Calculated properties

Crystal & Case & Theory & Remark & Net Mo growth per cycle (200 °C) [atoms/nm²] \\
\hline
thermal ALD of Mo on Mo(110) from Mo(C6H6)2, then chd & doses: 10 Pa for 2 s then 100 Pa for 10 s, with 5 s purges, chd: 1,3-cyclohexadiene & a mean-field microkinetic model on r²SCAN+rVV10//rev-vdW-DF2 (worse than guessing on published processes) & this model missed its lab check; the model has no sink for the precursor's carbon, so any that stays limits growth; unlimited, CVD-like growth from an endless supply of gas, with solid MoC favoured; may be a numerical spike & 65 \\